When the (31-2) surface of La4YON4 (space group Cm) is calculated with r2SCAN+rVV10, the surface energy per unit area is 1.02 J/m^2. We ran PBEsol on AlB2-type TiB<sub>2</sub> (space group No. 191) and found that its magnetic moment per atom is 0.00 μB/atom. When Al<sub>3</sub>Fe<sub>5</sub>MnW<sub>2</sub>Ti (space group No. 119) is calculated with r2SCAN, the mean atomic volume is 12.2 Å³ per atom. When LaSr<sub>4</sub>AsSe<sub>4</sub> (space group No. 84) is calculated with r2SCAN+rVV10, the E<sub>form</sub> is -2.26 eV/atom. When the (10-10) surface of Ga<sub>11</sub>TlSb<sub>12</sub> (space group No. 156) is calculated with r2SCAN+rVV10, the surface energy per unit area is 0.74 J/m^2. We ran r2SCAN on ZrGeSi (space group No. 63) and found that its E<sub>form</sub> is -0.63 eV/atom. We ran r2SCAN on Pt3Ge (space group I4/mcm) and found that its D<sub>calc</sub> is 17.88 g/cm³, its energy relative to the most stable decomposition products is 13 meV per atom, its E<sub>coh</sub> is 5.54 eV/atom and its DOS(E<sub>F</sub>) is 0.17 per eV per atom. When SiC (space group No. 36) is calculated with a calculation of effective masses (r2SCAN on HSE06's structure, without spin-orbit coupling), the vertical energy spacing from the valence band edge to the next band below is 0.01 eV. We ran the study of adsorption in the RPA (on RPBE's orbitals and structures) on the (0001) surface of AgPt<sub>3</sub> (space group No. 166) (sites: 2) and found that its energy of on-top CO relative to the most favourable alternative site in the random-phase approximation is -0.20 eV. We ran r2SCAN on the (0001) surface of Bi2CdO6 (space group P-31m) (on: anion) and found that its anion-site hydrogen adsorption energy ΔE<sub>ads</sub> is -1.44 eV. We ran r2SCAN+U on MoV<sub>2</sub>TiO<sub>10</sub> (space group No. 4) and found that its B<sub>0</sub> is 39 GPa. When Lu<sub>2</sub>S<sub>3</sub> (space group No. 166) is calculated with G0W0@r2SCAN (with r2SCAN's spin-orbit coupling added), the theoretical min. direct gap (G0W0, incl. SOC) is 4.23 eV and the theoretical direct QP gap minus fundamental QP gap (G_0W_0, SOC included) is 0.59 eV. We ran r2SCAN on HfZr2WC4 (space group R-3m) and found that its E<sub>form</sub> is -0.80 eV/atom. We ran G0W0@r2SCAN, before the exciton on C<sub>4</sub>H<sub>2</sub>BN (space group No. 160) and found that its theoretical G0W0 band gap without excitonic effects is 4.83 eV. When CdBaTl<sub>2</sub>Br<sub>2</sub>F<sub>4</sub> (space group No. 129) is calculated with HSE06, the theoretical direct gap E<sub>g</sub>^dir is 3.66 eV. When WKO<sub>3</sub>F (space group No. 174) is calculated with r2SCAN, the magnetic moment per atom is 0.00 μB/atom. When interstitial H in Tm2O2Se (space group P-3m1) is calculated with r2SCAN, against HSE06's band edges (remark: 4f levels left out), the E<sub>C</sub> − E<sub>D</sub> is 2.01 eV, the acceptor transition level relative to the valence band maximum is 1.08 eV and the deepest defect level measured from the nearest band edge is 1.08 eV. We ran HSEsol on NaCu15Zn8Sn8OTe7Se24 (space group P1) and found that its theoretical E<sub>g</sub> is 0.63 eV. When Ta<sub>2</sub>TiC<sub>3</sub> (space group No. 139) is calculated with r2SCAN, the magnetic moment per atom is 0.00 μB/atom. We ran r2SCAN on AlNaSi<sub>2</sub>As<sub>4</sub> (space group No. 82) and found that its elastic shear modulus is 24 GPa and its elastic modulus (E) is 63 GPa. When Pa<sub>3</sub>LuN<sub>4</sub> (space group No. 129) is calculated with r2SCAN, the magnetic moment per atom is 0.00 μB/atom. We ran r2SCAN+rVV10 on Y<sub>3</sub>O<sub>7</sub> (space group No. 8) and found that its E<sub>form</sub> is -2.85 eV/atom. When Hf<sub>6</sub>CsTe<sub>2</sub>Se<sub>2</sub> (space group No. 99) is calculated with r2SCAN+rVV10, the area-weighted mean surface energy from the Wulff construction is 0.62 J/m^2, the area fraction of the dominant facet family in the Wulff shape is 57 %, the flatness of the Wulff construction is 3.01, the elongation of the crystal's equilibrium form is 1, the degree of sphericity of the equilibrium crystal habit is 0.75 and the E<sub>form</sub> (5 nm NP) is -0.736 eV/atom. When the (110) surface of AgLu<sub>7</sub>Ge<sub>4</sub>O<sub>20</sub> (space group No. 1) is calculated with r2SCAN, the surface energy per unit area is 1.01 J/m^2. When CoNi2 (space group P-3m1) (double counting: fixed, kelvin: 600) is calculated with r2SCAN+DMFT at 600 K with a fixed double counting, the magnetic-ion contribution to the states at the poorer edge of the DMFT gap (0 if there is no gap or a wide band sets it) is 0.00 %. When MoWS<sub>4</sub> (space group No. 51) is calculated with rev-vdW-DF2, the magnetic moment per atom is 0.00 μB/atom. When the (001) surface of Ag<sub>2</sub>CuTi (space group No. 59) is calculated with r2SCAN, the E<sub>vac</sub> − E<sub>F</sub> is 4.10 eV. When Ge<sub>2</sub>Ru<sub>3</sub>O<sub>10</sub> (space group No. 14) is calculated with r2SCAN, the magnetic moment per atom is 0.00 μB/atom. When SrBi3 (space group Pm-3m) is calculated with r2SCAN+rVV10, the E<sub>form</sub> is -0.51 eV/atom. We ran r2SCAN on the (010) surface of Cu<sub>11</sub>NiGe<sub>4</sub> (space group No. 11) (no spin) and found that its surface energy per unit area is 1.14 J/m^2. We ran r2SCAN on Al<sub>2</sub>AuAgCu<sub>2</sub>Ni (space group No. 129) and found that its B<sub>0</sub> is 145 GPa. We ran r2SCAN on CuLaSe<sub>2</sub> (space group No. 14) and found that its E<sub>form</sub> is -1.54 eV/atom.